Computed values

1. Fm-3m CaF2(110) on Fd-3m Ge(110), fit 2: r²SCAN+rVV10 interfacial work of separation 0.622 J/m2, closest atomic contact across the interface 2.04 Å, potential step due to the interface dipole -2.52 eV
2. Al₂Si₃C₄O (Cmc2₁): r²SCAN+rVV10 mass density 3.17 g/cm3, decomposition energy (negative if stable) 56 meV per atom, cohesive energy of the solid 6.31 eV atom⁻¹
3. β-TeO₃: r²SCAN+rVV10 formation enthalpy -1.0 eV atom⁻¹ [measured: formation enthalpy -348 kJ/mol, or -0.902 eV/atom (298 K)]
4. Pt(001) on Al-terminated LiAlO₂(101) (γ-LiAlO2 type): r²SCAN+rVV10 separation between the metal and substrate slabs 1.75 Å
5. Fm-3m Na2Te(110) on P63/mmc Mg3BN3(10-10): r²SCAN+rVV10 with HSE06 band edges hole barrier from the film into the substrate 0.0645 eV, electron barrier from the substrate into the film 0.206 eV
6. fcc Co(111)/rhombohedral InF₃(0001) interface: r²SCAN+rVV10 with HSE06 band edges (remark: this method failed a lab check: a barrier's change between two metals on one substrate) n-type Schottky barrier 0.980 eV, p-type Schottky barrier 5.46 eV
7. cubic NaF(100) grown on cubic K₂PtCl₆(100), lattice match 2: r²SCAN+rVV10 interfacial work of separation 0.201 J/m2, closest atomic contact across the interface 2.72 Å, potential step due to the interface dipole -0.702 eV
8. film of ScSi on AlSb(001): r²SCAN with HSE06 band edges (remark: this method failed a lab check: a barrier's change between two contacts on one III–V crystal; this method failed a lab check: a barrier's change between two nitrides or other such compounds on Si or Ge) n-type Schottky barrier 0.728 eV, p-type Schottky barrier 0.843 eV
9. orthorhombic SrHfO₃(001) grown on orthorhombic RuSb₂(010): r²SCAN+rVV10 interfacial work of separation 0.911 J/m2, closest atomic contact across the interface 2.15 Å, potential step due to the interface dipole -1.19 eV
10. stack of two V₂O₅ monolayers: r²SCAN+rVV10 work of adhesion 0.441 J/m2, shear stiffness 83.3 GPa/nm, vdW gap between facing atomic planes 0.0959 Å
11. Fm-3m LiI(100) on F-43m ScNiBi(110): r²SCAN+rVV10 with HSE06 band edges hole barrier from the film into the substrate -3.98 eV, electron barrier from the substrate into the film 0.783 eV
12. orthorhombic SrZrO₃(010) grown on orthorhombic Sr₂Nb₂O₇(010), lattice match 2: r²SCAN+rVV10 interfacial work of separation 1.16 J/m2, closest atomic contact across the interface 2.27 Å, potential step due to the interface dipole -0.0651 eV
13. bilayer with PtSeS on top of ZrS₂: r²SCAN+rVV10 binding energy per unit area 14.4 meV/Å^2, separation between the two sheets 3.25 Å, interface dipole barrier -0.0222 eV
14. InGaAs (In content 37.5%)/In₀.₈₁₂₅Al₀.₁₂₅Ga₀.₀₆₂₅As₀.₀₆₂₅P₀.₉₃₇₅ heterojunction (substrate: In₀.₃₇₅Ga₀.₆₂₅As(001)): HSE06+SOC electron barrier from the first layer into the second layer 0.407 eV, hole barrier from the first layer into the second layer 0.475 eV, computed bandgap of the first layer 0.743 eV, computed bandgap of the second layer 1.62 eV
15. 4H-CdBr₂(0001) [4H polytype] grown on cubic K₂Pt(111): r²SCAN+rVV10 interfacial work of separation 0.205 J/m2, closest atomic contact across the interface 3.24 Å, potential step due to the interface dipole 1.11 eV
16. trigonal La₂O₂S(01-11) grown on trigonal La₂O₂Se(01-11): r²SCAN+rVV10 interfacial work of separation 1.52 J/m2, closest atomic contact across the interface 2.42 Å, potential step due to the interface dipole -0.206 eV
17. cubic ZnSe(100) grown on tetragonal Zn₃P₂(001): r²SCAN+rVV10 interfacial work of separation 1.62 J/m2, closest atomic contact across the interface 2.28 Å, potential step due to the interface dipole 1.86 eV
18. P-3m1 MgCl2(0001) on I4/mmm K2HgO2(110): r²SCAN+rVV10 interfacial work of separation 0.190 J/m2, closest atomic contact across the interface 3.35 Å, potential step due to the interface dipole -0.0627 eV
19. rhombohedral CdCl₂(0001) grown on rhombohedral NaInS₂(10-11): r²SCAN+rVV10 interfacial work of separation 0.190 J/m2, closest atomic contact across the interface 2.78 Å, potential step due to the interface dipole -0.0425 eV
20. cubic ZnS(110)/orthorhombic CaTiO₃(100) heterojunction: r²SCAN+rVV10 with HSE06 band edges hole barrier from the film into the substrate 2.34 eV, electron barrier from the substrate into the film 1.82 eV
21. I4/m Ti5Te4(100) on F-43m ZnTe(110): r²SCAN+rVV10 with HSE06 band edges (remark: this method failed a lab check: a barrier's change between two metals on one substrate) n-type Schottky barrier 0.436 eV, p-type Schottky barrier 1.60 eV
22. P6422 TaSi2(0001) on P63/mmc BN(0001): r²SCAN+rVV10 (remark: this method failed a lab check: work of separation) interfacial work of separation 0.496 J/m2
23. F-43m ZnTe(110) on Fm-3m SrSe(100): r²SCAN+rVV10 with HSE06 band edges hole barrier from the film into the substrate 0.508 eV, electron barrier from the substrate into the film -0.398 eV
24. marcasite-type CuSe₂(010) grown on hexagonal K₃Sb(10-11): r²SCAN+rVV10 (remark: this method failed a lab check: work of separation) interfacial work of separation 0.860 J/m2